Computed values

aqueous cleavage of the Si-O bond of Si(CH3)(OH)2-OSiH3 (a cluster model of a low-k organosilicate) by HF with acetic acid, associative reaction path, 1 M etchant as a preformed complex, 3 added explicit waters; PBE0-D3(BJ)/SMD//B3LYP-D4 (remark: this method missed its lab check); ΔG_RC relative to isolated reactants (T = 25 °C) 10.6 kJ/mol; ΔG of TS1 for Si-F bond formation at 25 °C with respect to the separate reactants 59.0 kJ/mol; relative free energy ΔG of the adduct IM1 at 25 °C (separated reactants taken as zero) 51.3 kJ/mol; Gibbs free energy change from the separated reactants to the second intermediate, an adduct, at 25 °C 34.6 kJ/mol; Gibbs energy ΔG at 25 °C of the third TS referenced to the separated reactants (Si–O bond rupture accompanied by 2 hydrogen transfers) 52.3 kJ/mol; relative Gibbs energy of the post-reaction complex (25 °C, separated reactants as zero) 5.2 kJ/mol
aqueous B(OH)2-OB(OH)2 + HF2⁻ reaction (B–O cleavage, B2O3 cluster model), with 3 extra explicit water molecules and 1 M etchant, via an associative route; ωB97M-V/C-PCM//B3LYP-D4 (remark: this method missed its lab check); ΔG_RC relative to isolated reactants (T = 25 °C) 12.4 kJ/mol; relative Gibbs energy of TS1 (B-F bond forming and H transfer, 25 °C, separated reactants taken as zero) 57.5 kJ/mol; ΔG(INT) vs. separated reactants (adduct, 25 °C) 14.1 kJ/mol; relative Gibbs energy of TS2 (B-O cleavage and H transfer, 25 °C, separated reactants = 0) 36.9 kJ/mol; relative Gibbs energy of the post-reaction complex (25 °C, separated reactants as zero) -7.2 kJ/mol
the aqueous cleavage of the Si-O bond of SiF3-OAs(OH)2 (a cluster model of arsenic-doped oxide) by F⁻, 3 further explicit waters, etchant at 1 mol/L, associative path; r2SCAN-D4/SMD//B3LYP-D4 (remark: this method missed its lab check); ΔG_RC relative to isolated reactants (T = 25 °C) 11.5 kJ/mol; ΔG of TS1 for Si-F bond formation at 25 °C with respect to the separate reactants 15.0 kJ/mol; relative free energy ΔG of the adduct IM1 at 25 °C (separated reactants taken as zero) -33.3 kJ/mol; G_rel(TS2) at 25 °C (Si–O bond making, isolated reactants = 0) -8.6 kJ/mol; Gibbs free energy change from the separated reactants to the second intermediate, an adduct, at 25 °C -26.9 kJ/mol; TS3 Gibbs energy vs. free reactants (3 H transfers, 25 °C) -7.2 kJ/mol
Si nitride Si-N scission by NH3 (Si(NH2)2(OH)-NHSiH3 cluster, aqueous phase), with 3 extra explicit water molecules and 1 M etchant, via an associative route; LC-ωPBE-D3(BJ)/SMD//B3LYP-D4 (remark: this method missed its lab check); ΔG_RC relative to isolated reactants (T = 25 °C) 15.4 kJ/mol; ΔG of TS1 for Si-N bond formation at 25 °C with respect to the separate reactants 52.4 kJ/mol; relative free energy ΔG of the adduct IM1 at 25 °C (separated reactants taken as zero) 45.9 kJ/mol; Gibbs free energy change from the isolated reactants to the second transition state (hydrogen transfer) at 25 °C 84.3 kJ/mol; Gibbs free energy change from the separated reactants to the second intermediate, an adduct, at 25 °C 84.2 kJ/mol; Int3 adduct free energy vs. free reactants (25 °C) 69.9 kJ/mol
water-induced Si–Ge bond scission in aqueous SiH2F-GeH3 (a molecular model of SiGe), 3 additional explicit water molecules, pure water, associative mechanism; r2SCAN-D4/SMD//B3LYP-D4 (remark: this method missed its lab check); ΔG_RC relative to isolated reactants (T = 25 °C) 20.4 kJ/mol; relative free energy ΔG of the adduct IM1 at 25 °C (separated reactants taken as zero) 55.6 kJ/mol; ΔG_TS2 relative to the free reactants (Si-Ge breaking, T = 25 °C) 65.4 kJ/mol; ΔG(IM2) relative to isolated reactants (bond cleaved, new group on central atom, T = 25 °C) 45.9 kJ/mol; TS3 Gibbs energy vs. free reactants (2 H transfers, 25 °C) 38.7 kJ/mol; relative Gibbs energy of the post-reaction complex (25 °C, separated reactants as zero) -76.9 kJ/mol
the aqueous cleavage of the Si-O bond of Si(OH)2(O⁻)-OSiH3 (a cluster model of SiO2 in an alkali) by HF2⁻, 3 further explicit waters, etchant at 1 mol/L, associative path; ωB97M-V/SMD//B3LYP-D4 (remark: this method missed its lab check; continuum solvation is poor at so high a charge); ΔG_RC relative to isolated reactants (T = 25 °C) -32.0 kJ/mol; ΔG of TS1 for Si-F bond formation at 25 °C with respect to the separate reactants 2.5 kJ/mol; ΔG(INT) vs. separated reactants (adduct, 25 °C) -12.8 kJ/mol; ΔG_TS2 relative to the free reactants (Si-O breaking, T = 25 °C) 24.5 kJ/mol; relative Gibbs energy of the post-reaction complex (25 °C, separated reactants as zero) -14.6 kJ/mol
F⁻-induced Si–Si bond scission in the silicon model cluster Si(OH)3–SiH3 in water, with 2 extra explicit water molecules and 1 M etchant, via an associative route; PBE0-D3(BJ)/SMD//B3LYP-D4 (remark: this method missed its lab check); ΔG_RC relative to isolated reactants (T = 25 °C) -3.3 kJ/mol; ΔG of TS1 for Si-F bond formation at 25 °C with respect to the separate reactants 31.4 kJ/mol; relative free energy ΔG of the adduct IM1 at 25 °C (separated reactants taken as zero) 16.8 kJ/mol; G_rel of the second TS (Si–Si bond rupture, 25 °C, zero at the isolated reactants) 40.4 kJ/mol; ΔG(IM2) relative to isolated reactants (bond cleaved, new group on central atom, T = 25 °C) 9.6 kJ/mol; Gibbs free energy change at 25 °C from the isolated reactants to the third transition state (transfer of hydrogen) 9.7 kJ/mol
the aqueous cleavage of the Si-O bond of Si(OH)2F-OSiH3 (a cluster model of SiO2) by water (helped by F⁻), 3 further explicit waters, etchant at 1 mol/L, associative path; DLPNO-CCSD(T)/CBS//B3LYP-D4 plus ωB97M-V/SMD solvation (remark: this method missed its lab check); ΔG_RC relative to isolated reactants (T = 25 °C) 6.8 kJ/mol; ΔG of TS1 for Si-O bond formation at 25 °C with respect to the separate reactants 39.6 kJ/mol; relative free energy ΔG of the adduct IM1 at 25 °C (separated reactants taken as zero) 39.7 kJ/mol; Gibbs free energy change from the separated reactants to the second intermediate, an adduct, at 25 °C 39.3 kJ/mol; ΔG‡ for Si-O cleavage with H transfer via TS3 measured from the separated reactants at 25 °C 46.4 kJ/mol; relative Gibbs energy of the post-reaction complex (25 °C, separated reactants as zero) 22.3 kJ/mol